Relaxed structures from a DFT study of C on Si's site near the interface of SiO2 on 4H-SiC(1-100)

They can include metastable forms and reference structures, such as a clean host or a free molecule. Learned potentials proposed many of the starting structures, and made any amorphous part.

A periodic cell (C81H4O69Si111), relaxed in r2SCAN:
265
Lattice="12.3112 0 0 0 10.0772 0 -0.1149 0.7693 25.09" pbc="T T T"
Si 7.646 5.111 0.131
C 7.768 7.028 0.149
Si 4.532 5.252 0.169
C 1.492 7.158 0.22
C 4.599 7.163 0.162
H 3.034 10.014 0.162
Si 10.754 5.119 0.343
Si 1.487 5.266 0.297
C 10.747 7.009 0.352
C 6.09 4.553 1.023
Si 6.169 7.745 1.032
Si 6.099 2.668 1.122
Si 3.033 2.765 1.132
C 9.159 4.52 1.122
Si 3.052 7.747 1.121
C 6.171 9.631 1.145
Si 12.301 2.633 1.153
Si 9.192 2.678 1.22
C -0.004 4.519 1.166
C 3.039 4.658 1.182
Si 9.213 7.733 1.166
Si 12.283 7.742 1.164
C 3.044 9.617 1.187
C 9.195 9.633 1.165
C 12.239 9.621 1.181
Si 1.5 0.184 2.034
Si 4.595 0.189 2.011
C 1.53 2.076 2.034
C 4.559 2.089 2.006
Si 7.667 0.175 2.076
Si 10.727 0.171 2.085
C 7.636 2.071 2.059
C 10.748 2.067 2.069
C 6.15 7.108 2.839
Si 3.044 5.246 2.941
Si 6.117 5.209 2.857
Si 9.18 5.205 2.904
Si 12.283 5.196 2.94
C 3.048 7.134 2.911
C 9.204 7.102 2.928
C 12.284 7.097 2.929
Si 1.511 2.707 3.817
Si 4.572 2.71 3.797
Si 7.651 2.704 3.822
Si 10.742 2.702 3.831
C 1.51 4.597 3.84
C 4.587 4.601 3.798
C 7.644 4.592 3.795
C 10.727 4.59 3.811
Si 1.507 7.747 3.815
Si 7.663 7.734 3.797
Si 10.744 7.731 3.821
Si 4.599 7.751 3.77
C 1.497 9.635 3.816
C 4.592 9.64 3.797
C 7.666 9.623 3.837
C 10.735 9.62 3.846
Si 3.042 0.19 4.693
Si 6.12 0.193 4.699
Si 9.202 0.187 4.726
Si 12.277 0.189 4.718
C 3.042 2.087 4.704
C 6.111 2.087 4.692
C 9.2 2.085 4.717
C 12.28 2.087 4.716
Si 1.498 5.237 5.614
Si 4.582 5.239 5.579
Si 7.652 5.236 5.581
Si 10.731 5.235 5.592
C 1.499 7.132 5.6
C 4.586 7.136 5.563
C 7.66 7.13 5.58
C 10.739 7.126 5.599
Si 3.033 2.723 6.478
Si 6.116 2.723 6.461
Si 9.204 2.723 6.493
Si 12.27 2.723 6.491
C 3.043 4.614 6.499
C 6.112 4.61 6.467
C 9.197 4.612 6.484
C 12.261 4.612 6.5
Si 3.042 7.759 6.473
Si 6.122 7.763 6.46
Si 9.201 7.76 6.479
Si 12.27 7.758 6.497
C 3.032 9.649 6.477
C 9.207 9.649 6.499
C 12.273 9.646 6.498
C 6.12 9.652 6.475
C 4.578 2.104 7.337
Si 4.572 10.286 7.348
C 1.488 2.102 7.378
C 7.657 2.106 7.357
C 10.745 2.11 7.41
Si 1.493 10.283 7.385
Si 7.663 10.29 7.362
Si 10.745 10.287 7.397
Si 6.109 5.255 8.238
C 6.123 7.149 8.232
Si 3.037 5.252 8.291
Si 9.198 5.256 8.268
Si 12.25 5.252 8.286
C 3.034 7.147 8.264
C 12.258 7.145 8.287
C 9.201 7.151 8.259
Si 4.579 2.745 9.093
Si 7.656 2.748 9.125
C 7.643 4.633 9.111
Si 4.591 7.77 9.12
Si 7.659 7.787 9.124
C 4.57 9.657 9.115
C 7.667 9.675 9.134
Si 1.475 2.728 9.155
Si 10.748 2.745 9.206
C 1.471 4.62 9.168
C 4.595 4.632 9.181
C 10.72 4.637 9.22
Si 1.489 7.774 9.163
Si 10.719 7.779 9.183
C 1.481 9.661 9.177
C 10.749 9.668 9.18
C 3.041 2.09 9.948
C 6.102 2.131 9.968
C 9.188 2.12 10.033
Si 3.039 10.27 10.026
Si 6.106 10.323 9.967
Si 9.21 10.315 10.038
Si -0.045 10.301 10.121
C -0.022 2.129 10.157
Si 1.458 5.271 10.943
Si 7.631 5.283 10.863
C 1.483 7.165 10.95
C 4.616 7.164 10.9
C 7.654 7.183 10.898
Si 4.63 5.274 11.001
Si 10.708 5.294 11.03
C 10.692 7.189 10.998
Si 3.033 2.748 11.654
Si 6.066 2.764 11.725
Si 6.125 7.864 11.74
C 6.107 9.741 11.716
Si 9.211 2.732 11.808
C 3.012 4.639 11.762
C 9.117 4.61 11.786
Si 3.078 7.754 11.777
Si 12.25 7.795 11.847
Si 9.139 7.868 11.835
C 3.05 9.623 11.822
C 9.205 9.743 11.822
C 6.202 4.635 11.915
C -0.049 9.661 11.94
Si -0.02 2.781 11.998
C 12.237 4.678 11.974
C 4.532 2.159 12.606
C 7.597 2.203 12.624
Si 7.622 10.422 12.589
C 1.639 2.095 12.736
Si 1.546 10.264 12.743
Si 4.584 10.342 12.654
C 10.714 2.103 12.78
Si 10.714 10.292 12.875
O 8.741 4.986 13.168
O 3.233 6.993 13.232
O 12.172 7.118 13.35
O 6.273 7.54 13.355
Si 2.96 5.403 13.463
O 8.877 7.616 13.457
Si 7.207 4.527 13.628
Si 0.036 5.527 13.68
H 10.624 2.517 13.794
O 7.328 2.89 13.905
O 2.218 2.539 14.044
O 7.543 9.83 14.09
H 4.634 9.887 14.06
Si 3.864 2.885 14.163
O 1.537 5.277 14.221
Si 7.528 8.207 14.166
O 4.035 4.527 14.307
O 1.625 9.751 14.276
O 10.687 9.74 14.452
O 11.364 5.106 14.922
O 6.925 5.196 15.068
O 4.549 2.37 15.513
O 2.747 7.79 15.726
O 7.328 8.013 15.71
Si 1.682 9.02 15.715
O 0.163 8.473 16.013
Si 10.997 9.191 15.979
O 11.225 2.835 16.274
Si 11.394 4.444 16.401
O 5.082 6.553 16.355
Si 6.353 5.563 16.559
O 9.764 8.258 16.603
Si 3.993 7.65 16.767
O 2.274 10.113 16.785
Si 4.475 3.071 16.981
O 4.643 9.15 16.982
O 11.283 10.454 16.974
O 3.084 3.901 17.133
Si 8.176 7.925 17.062
O 5.724 4.141 17.193
O 0.486 4.734 17.18
O 10.068 4.881 17.292
Si 11.805 1.825 17.411
O 7.553 6.376 17.439
O 1.074 2.221 17.561
Si 3.653 10.273 17.675
Si 1.627 3.74 17.816
O 4.313 1.686 17.87
O 7.698 9.092 18.109
O 3.303 7.225 18.174
C 9.768 4.631 18.593
O 8.853 3.651 18.745
O 11.243 2.17 18.887
O 3.34 9.701 19.171
O 1.84 4.052 19.384
O 10.257 5.239 19.503
Si 3.395 8.108 19.527
O 9.648 9.622 19.549
Si 8.04 9.877 19.532
O 7.838 1.46 19.79
O 4.839 7.757 20.148
Si 8.557 2.911 20.242
O 11.749 8.04 20.289
O 2.132 7.713 20.426
Si 11.368 2.058 20.5
O 7.117 9.076 20.623
Si 10.751 9.263 20.677
Si 1.257 4.223 20.88
O 11.655 10.596 20.921
O 9.907 2.506 21.026
O 0.578 5.687 21.01
Si 0.694 7.298 21.026
O 0.18 3.033 21.122
Si 6.108 7.884 21.127
O 6.862 6.452 21.236
O 7.903 4.055 21.253
O 9.768 8.928 21.91
O 2.484 4.037 21.957
Si 7.865 5.492 22.086
O 9.24 6.386 22.268
O 0.648 7.85 22.539
O 5.475 8.162 22.581
Si 9.396 7.838 23.015
O 2.944 8.942 23.108
Si 2.761 4.455 23.493
Si 1.407 8.758 23.621
Si 4.477 8.864 23.614
O 7.415 5.318 23.666
O 0.763 10.271 23.665
O 5.011 10.42 23.692
O 7.658 0.879 23.843
O 4.104 5.38 23.753
O 8.016 8.204 23.846
O 10.502 0.846 23.874
O 1.473 5.376 23.894
H 10.685 5.463 24.023
O 10.66 8.067 24.018
Si 6.178 1.079 24.536
Si 11.99 1.015 24.551
Si 9.079 1.185 24.588
O 2.871 3.221 24.582
O 5.949 2.688 24.735
O -0.085 2.634 24.762
O 9.091 2.807 24.808

A periodic cell (C81H4O69Si111), relaxed in r2SCAN:
265
Lattice="12.3112 0 0 0 10.0772 0 -0.1149 0.7693 25.09" pbc="T T T"
Si 7.631 5.142 0.191
Si 4.535 5.261 0.175
C 7.76 7.05 0.207
C 1.496 7.168 0.232
C 4.606 7.174 0.163
H 3.04 10.018 0.17
Si 10.752 5.129 0.35
Si 1.486 5.277 0.308
C 10.743 7.02 0.364
Si 6.099 2.678 1.134
Si 3.033 2.771 1.129
C 9.16 4.529 1.14
C 6.078 4.562 1.06
Si 3.059 7.752 1.125
Si 6.166 7.758 1.054
Si 12.301 2.641 1.157
Si 9.191 2.686 1.224
C -0.004 4.526 1.174
C 3.039 4.664 1.187
Si 9.216 7.748 1.19
Si 12.284 7.749 1.171
C 3.048 9.621 1.194
C 6.171 9.642 1.156
C 9.198 9.644 1.173
C 12.242 9.628 1.19
Si 1.503 0.187 2.037
Si 4.598 0.195 2.017
C 1.532 2.079 2.035
C 4.556 2.092 2.01
Si 7.67 0.18 2.081
Si 10.728 0.177 2.088
C 7.638 2.077 2.067
C 10.75 2.072 2.074
Si 3.048 5.246 2.946
Si 6.112 5.211 2.875
Si 9.185 5.207 2.916
Si 12.286 5.197 2.944
C 3.054 7.134 2.918
C 6.15 7.111 2.857
C 9.21 7.104 2.947
C 12.288 7.098 2.937
Si 1.515 2.705 3.816
Si 4.573 2.707 3.798
Si 7.654 2.703 3.825
Si 10.746 2.701 3.832
C 1.513 4.595 3.843
C 4.586 4.598 3.809
C 7.647 4.591 3.804
C 10.732 4.589 3.819
Si 1.514 7.745 3.817
Si 4.604 7.75 3.779
Si 7.666 7.733 3.806
Si 10.75 7.73 3.829
C 1.503 9.633 3.82
C 4.597 9.638 3.802
C 7.671 9.622 3.843
C 10.739 9.619 3.851
Si 3.049 0.185 4.694
Si 6.126 0.187 4.701
Si 9.206 0.182 4.727
Si 12.283 0.185 4.717
C 3.045 2.081 4.703
C 6.114 2.081 4.693
C 9.203 2.08 4.718
C 12.284 2.083 4.714
Si 1.504 5.23 5.614
Si 4.586 5.23 5.582
Si 7.658 5.229 5.583
Si 10.738 5.228 5.594
C 1.51 7.124 5.605
C 4.595 7.127 5.572
C 7.667 7.121 5.589
C 10.747 7.119 5.607
Si 3.04 2.712 6.472
Si 6.122 2.71 6.458
Si 9.209 2.712 6.489
Si 12.276 2.713 6.485
C 3.049 4.602 6.499
C 6.118 4.598 6.468
C 9.204 4.601 6.484
C 12.268 4.602 6.502
Si 3.055 7.748 6.477
Si 9.207 7.75 6.483
Si 12.28 7.749 6.497
Si 6.13 7.751 6.467
C -0.03 9.637 6.496
C 3.045 9.637 6.477
C 6.129 9.639 6.478
C 9.213 9.638 6.501
C 4.585 2.087 7.333
Si 4.586 10.269 7.35
C 1.496 2.089 7.368
C 7.662 2.089 7.355
C 10.75 2.097 7.401
Si 1.506 10.271 7.373
Si 7.669 10.273 7.363
Si 10.752 10.275 7.39
Si 6.116 5.236 8.233
C 6.137 7.129 8.241
Si 3.047 5.234 8.284
Si 9.206 5.24 8.261
Si 12.259 5.237 8.282
C 3.054 7.129 8.269
C 9.209 7.133 8.264
C 12.272 7.13 8.286
Si 1.485 2.712 9.137
Si 4.587 2.72 9.084
Si 7.66 2.722 9.119
C 7.652 4.609 9.099
Si 4.613 7.746 9.136
Si 7.67 7.763 9.137
C 4.591 9.631 9.12
C 7.676 9.649 9.138
Si 10.752 2.728 9.189
C 1.482 4.602 9.161
C 4.601 4.609 9.174
C 10.725 4.619 9.217
Si 1.508 7.757 9.153
Si 10.731 7.763 9.176
C 1.502 9.644 9.157
C 10.758 9.652 9.173
C 3.05 2.066 9.933
C 6.106 2.089 9.962
C 9.193 2.098 10.023
Si 3.058 10.245 10.012
Si 6.123 10.283 9.984
Si 9.215 10.292 10.032
C -0.015 2.115 10.125
Si -0.02 10.287 10.084
Si 7.641 5.254 10.841
Si 1.473 5.253 10.929
C 1.51 7.144 10.937
C 4.65 7.133 10.927
C 7.673 7.153 10.922
Si 4.635 5.24 10.985
Si 10.713 5.276 11.022
C 10.712 7.169 10.988
Si 3.035 2.72 11.634
Si 6.062 2.699 11.712
Si 9.208 2.708 11.794
C 3.021 4.609 11.759
C 9.115 4.585 11.779
Si 3.099 7.722 11.777
Si -0.035 7.783 11.815
Si 6.161 7.825 11.803
Si 9.173 7.838 11.844
C 3.074 9.593 11.801
C 6.132 9.7 11.752
C 9.219 9.714 11.819
Si -0.015 2.772 11.95
C 6.2 4.574 11.859
C -0.011 9.646 11.883
C 12.25 4.669 11.954
C 4.52 2.121 12.616
C 7.601 2.145 12.626
Si 7.648 10.361 12.642
C 1.619 2.071 12.684
C 10.728 2.099 12.726
Si 1.573 10.243 12.706
Si 4.592 10.303 12.659
Si 10.761 10.3 12.77
O 8.691 4.961 13.157
O 3.249 6.956 13.236
O 12.218 7.129 13.325
O 6.364 7.514 13.434
Si 7.145 4.465 13.515
Si 2.961 5.366 13.46
O 8.967 7.577 13.475
Si 0.051 5.535 13.645
H 10.647 2.476 13.756
O 7.302 2.855 13.887
O 2.147 2.535 13.989
H 4.636 9.843 14.064
Si 3.788 2.825 14.159
O 1.536 5.268 14.22
O 1.746 9.745 14.24
O 7.609 9.754 14.159
O 3.994 4.462 14.336
Si 7.644 8.127 14.263
O 10.83 9.777 14.321
O 6.619 5.151 14.857
O 11.345 5.155 14.863
O 4.291 2.22 15.549
O 2.905 7.815 15.744
Si 1.825 9.048 15.695
O 7.651 7.856 15.852
Si 11.225 9.454 15.858
O 0.286 8.582 16.001
Si 11.27 4.752 16.427
Si 6.219 5.238 16.407
O 11.488 0.739 16.646
O 10.87 3.216 16.601
O 5.27 6.536 16.576
O 9.977 8.721 16.58
O 2.342 10.147 16.784
Si 4.085 7.615 16.863
Si 4.252 2.965 16.992
O 7.812 5.226 17.008
O 5.569 3.927 17.081
O 2.982 3.97 17.141
O 10.014 5.661 17.088
Si 8.491 8.449 17.126
O 4.698 9.118 17.137
O 0.374 5.024 17.198
C 8.798 5.907 17.421
Si 11.664 2.084 17.469
O 0.915 2.512 17.535
Si 1.51 3.986 17.825
Si 3.64 10.221 17.776
O 4.188 1.667 17.978
O 7.737 9.58 17.979
O 8.583 7.027 18.052
O 3.285 7.154 18.192
O 11.168 1.986 18.971
O 8.831 3.918 19.048
O 3.246 9.611 19.23
O 1.749 4.272 19.389
Si 3.325 8.012 19.574
O 9.591 9.601 19.574
Si 8.008 10.052 19.575
O 7.822 1.53 19.982
O 4.762 7.672 20.206
Si 8.571 3.073 20.318
O 2.033 7.586 20.412
O 11.647 8.015 20.354
O 7.034 9.059 20.46
Si 11.292 2.031 20.585
Si 10.666 9.265 20.736
Si 1.184 4.253 20.909
O 11.585 10.567 21.035
O 0.2 2.985 21.078
O 0.404 5.664 21.117
Si 0.595 7.271 21.08
Si 6.089 7.889 21.105
O 9.896 2.535 21.171
O 6.864 6.48 21.271
O 7.86 4.023 21.531
O 9.649 8.94 21.945
O 2.445 4.082 21.952
Si 7.82 5.501 22.169
O 9.213 6.384 22.347
O 0.628 7.873 22.568
O 5.498 8.244 22.563
Si 9.348 7.845 23.061
O 2.946 8.934 23.104
Si 2.752 4.475 23.492
Si 1.413 8.772 23.634
Si 4.483 8.888 23.613
O 7.334 5.404 23.741
O 0.782 10.288 23.685
O 4.984 10.452 23.722
O 4.098 5.393 23.758
O 10.505 0.849 23.889
O 7.652 0.884 23.858
O 1.468 5.394 23.904
O 7.984 8.221 23.908
H 10.69 5.468 24.034
O 10.635 8.09 24.033
Si 6.175 1.096 24.544
Si 11.992 1.024 24.559
Si 9.078 1.196 24.587
O 2.865 3.236 24.577
O 5.95 2.704 24.748
O -0.084 2.643 24.768
O 9.091 2.816 24.815

A periodic cell (C81H4O69Si111, charge +1, net moment 1 μB), relaxed in r2SCAN:
265
Lattice="12.3112 0 0 0 10.0772 0 -0.1149 0.7693 25.09" pbc="T T T"
Si 7.636 5.134 0.129
C 4.619 7.191 0.134
Si 4.534 5.276 0.155
C 7.778 7.046 0.163
C 1.497 7.183 0.225
H 3.044 10.034 0.168
Si 10.754 5.132 0.329
Si 1.487 5.292 0.303
C 10.747 7.028 0.342
C 6.089 4.572 1.022
Si 6.103 2.689 1.13
Si 3.035 2.783 1.114
C 9.159 4.536 1.11
Si 3.064 7.766 1.122
Si 6.168 7.771 1.05
Si 9.191 2.691 1.22
Si 12.301 2.65 1.153
C -0.005 4.539 1.165
C 3.044 4.678 1.175
Si 9.217 7.762 1.196
Si 12.291 7.767 1.176
C 3.051 9.632 1.19
C 9.199 9.649 1.17
C 12.24 9.641 1.184
C 6.179 9.651 1.152
Si 1.506 0.197 2.038
Si 4.599 0.204 2.018
C 1.535 2.09 2.026
C 4.559 2.102 1.999
Si 7.67 0.19 2.088
Si 10.731 0.187 2.093
C 7.64 2.085 2.065
C 10.749 2.081 2.068
C 6.156 7.116 2.844
Si 6.12 5.216 2.86
Si 9.183 5.209 2.904
Si 12.286 5.203 2.942
Si 3.052 5.252 2.94
C 3.06 7.141 2.909
C 9.211 7.107 2.935
C 12.288 7.104 2.932
Si 1.518 2.71 3.815
Si 4.577 2.712 3.796
Si 7.656 2.706 3.828
Si 10.746 2.705 3.834
C 1.517 4.6 3.837
C 4.594 4.603 3.797
C 7.649 4.595 3.795
C 10.73 4.593 3.811
Si 7.666 7.738 3.811
Si 10.752 7.736 3.835
Si 1.518 7.751 3.82
Si 4.606 7.755 3.781
C 1.505 9.638 3.817
C 4.602 9.643 3.8
C 7.674 9.625 3.843
C 10.74 9.623 3.849
Si 3.052 0.188 4.699
Si 6.128 0.19 4.71
Si 9.207 0.185 4.736
Si 12.285 0.188 4.723
C 3.05 2.084 4.701
C 6.117 2.083 4.693
C 9.204 2.082 4.719
C 12.286 2.085 4.711
Si 1.508 5.23 5.616
Si 4.592 5.23 5.582
Si 7.66 5.228 5.586
Si 10.736 5.227 5.597
C 1.513 7.124 5.603
C 4.6 7.127 5.569
C 7.669 7.12 5.586
C 10.747 7.118 5.605
Si 3.045 2.709 6.477
Si 6.125 2.708 6.466
Si 9.21 2.709 6.498
Si 12.278 2.711 6.489
C 3.055 4.6 6.498
C 6.121 4.596 6.47
C 9.204 4.599 6.486
C 12.269 4.6 6.499
Si -0.03 7.746 6.502
Si 3.059 7.746 6.483
Si 6.133 7.749 6.475
Si 9.208 7.747 6.492
C -0.029 9.634 6.497
C 3.049 9.635 6.479
C 6.133 9.636 6.481
C 9.214 9.635 6.505
C 4.59 2.083 7.338
C 1.499 2.085 7.366
C 7.664 2.085 7.363
C 10.752 2.092 7.403
Si 1.508 10.266 7.379
Si 4.59 10.264 7.36
Si 7.672 10.268 7.377
Si 10.753 10.271 7.4
Si 6.12 5.229 8.245
C 6.141 7.122 8.247
Si 3.053 5.228 8.292
Si 9.205 5.233 8.272
Si 12.26 5.23 8.287
C -0.039 7.123 8.287
C 3.06 7.122 8.273
C 9.209 7.126 8.269
Si 1.487 2.703 9.141
Si 4.593 2.711 9.096
Si 7.662 2.713 9.135
C 7.652 4.601 9.116
Si 4.619 7.737 9.149
C 4.597 9.622 9.128
Si 10.752 2.718 9.197
C 1.486 4.593 9.163
C 4.607 4.599 9.186
C 10.727 4.609 9.22
Si 1.51 7.748 9.159
Si 7.673 7.754 9.154
Si 10.731 7.753 9.185
C 1.504 9.634 9.16
C 7.679 9.64 9.151
C 10.758 9.643 9.18
C 3.052 2.055 9.933
C 6.11 2.081 9.982
C 9.196 2.086 10.034
Si 3.061 10.234 10.017
Si 6.128 10.271 10.006
C -0.014 2.103 10.125
Si -0.02 10.274 10.092
Si 9.218 10.28 10.052
Si 1.475 5.24 10.936
Si 7.642 5.243 10.868
C 1.51 7.13 10.941
C 4.656 7.119 10.941
C 7.677 7.141 10.938
Si 4.641 5.227 11.008
Si 10.714 5.262 11.03
C 10.711 7.154 10.994
Si 3.034 2.703 11.635
Si 6.067 2.689 11.739
Si 9.208 2.689 11.808
C 3.021 4.593 11.771
C 9.119 4.567 11.795
Si 3.1 7.707 11.783
Si -0.037 7.765 11.822
Si 6.169 7.804 11.834
C 3.077 9.578 11.801
C 6.136 9.68 11.774
C 9.224 9.699 11.842
Si -0.016 2.754 11.948
C 6.206 4.566 11.907
Si 9.175 7.823 11.869
C -0.012 9.628 11.888
C 12.252 4.651 11.959
C 4.517 2.102 12.619
C 1.614 2.051 12.681
C 7.604 2.123 12.652
C 10.732 2.084 12.731
Si 1.574 10.22 12.705
Si 4.592 10.284 12.669
Si 7.651 10.333 12.678
Si 10.769 10.287 12.794
O 8.717 4.936 13.18
O 3.24 6.938 13.242
O 12.207 7.102 13.33
Si 2.957 5.348 13.476
O 6.38 7.469 13.46
O 8.976 7.557 13.498
Si 7.178 4.451 13.577
Si 0.045 5.511 13.651
H 10.659 2.464 13.76
O 7.32 2.833 13.917
O 2.132 2.53 13.982
Si 3.775 2.806 14.15
H 4.626 9.824 14.074
O 1.528 5.249 14.238
O 1.753 9.686 14.226
O 7.611 9.715 14.187
O 4.004 4.443 14.346
Si 7.656 8.085 14.32
O 10.872 9.806 14.358
O 11.321 5.115 14.864
O 6.796 5.084 15.012
O 4.235 2.165 15.537
O 2.917 7.745 15.747
Si 1.816 8.96 15.665
O 7.631 7.799 15.902
O 0.291 8.449 15.947
Si 11.226 9.333 15.871
O 10.971 2.988 16.432
Si 11.226 4.574 16.373
Si 6.203 5.173 16.498
O 9.959 8.621 16.536
O 5.251 6.467 16.621
O 2.304 10.079 16.748
O 11.576 0.524 16.805
Si 4.079 7.566 16.885
Si 4.174 2.917 16.968
O 9.741 5.17 17.011
O 5.498 3.845 17.081
O 2.931 3.961 17.105
O 0.265 4.903 17.228
Si 8.474 8.406 17.197
O 4.67 9.079 17.163
Si 11.749 1.954 17.432
O 7.572 5.113 17.52
O 0.976 2.423 17.578
Si 3.584 10.185 17.75
Si 1.482 3.944 17.824
C 8.77 4.77 17.778
O 7.803 9.807 17.821
O 4.111 1.636 17.968
O 3.263 7.126 18.218
O 8.466 7.375 18.41
O 9.031 4.036 18.799
O 11.15 2.101 18.913
O 3.16 9.618 19.212
O 1.737 4.302 19.371
Si 7.991 10.186 19.404
Si 3.299 8.034 19.567
O 9.572 9.834 19.594
O 7.819 1.769 19.731
Si 8.542 3.156 20.227
O 4.766 7.775 20.175
O 11.644 8.139 20.345
O 2.031 7.606 20.443
O 6.976 9.316 20.369
Si 11.311 2.127 20.521
Si 10.635 9.37 20.715
Si 1.177 4.333 20.888
O 9.897 2.77 20.997
Si 6.096 8.087 21.029
O 11.528 10.692 21.048
O 0.183 3.067 21.068
O 0.36 5.728 21.073
Si 0.569 7.339 21.067
O 7.847 4.274 21.186
O 6.92 6.703 21.222
O 2.433 4.147 21.928
O 9.632 9.008 21.925
Si 7.827 5.673 22.076
O 9.263 6.446 22.292
O 5.525 8.395 22.509
O 0.596 7.905 22.57
Si 9.368 7.9 23.03
O 2.941 8.948 23.09
Si 2.744 4.506 23.477
O 7.367 5.423 23.637
Si 1.41 8.792 23.628
Si 4.481 8.938 23.592
O 4.096 5.418 23.735
O 0.779 10.308 23.678
O 4.949 10.509 23.742
O 7.647 0.893 23.848
O 10.499 0.872 23.879
O 1.46 5.422 23.893
O 7.999 8.238 23.888
H 10.698 5.492 24.006
O 10.627 8.141 24.036
Si 6.172 1.116 24.547
Si 11.99 1.041 24.554
Si 9.073 1.201 24.59
O 2.862 3.261 24.556
O 5.969 2.726 24.738
O -0.09 2.66 24.76
O 9.08 2.822 24.806
